DFT results

* tetragonal AlSnIr2Fe2Ti2 (P-4m2, tetragonal): AM05 net magnetization 0.13 μB/atom